DFT results

1. substitutional N at the O site in amorphous InGaZnO4 quenched at 3 K/ps, O site, first coordination shell in the undefected structure: 3 Ga at 1.89, 1.89, 1.92 Å: DD-PBE0 (remark: a learned potential made the glass; not checked against measurements, and a related check on crystals missed; a single hole may be bound too weakly; one site in one model; includes a lasting rearrangement of the glass) effective U of the defect -0.59 eV